Computed values

formula  case  theory  remark  ΔE_b (positive if bound) vs. free H and F atoms, charge +2 in both initial and final states [eV]  binding energy (positive if bound) relative to a free H atom and a free F atom (Fermi level at mid-gap of GaN) [eV]
an N vacancy with added H and F near the interface of Al2O3 on GaN(0001)  1.5 Å into the GaN from interface 1, the Ga face, (0001), of GaN against Al2O3  HSE06  one site in one model; the defect moves or rebonds away from this site; includes a wider rearrangement of the stack; its depth differs with its charge; not checked against measurements  6.12  6.25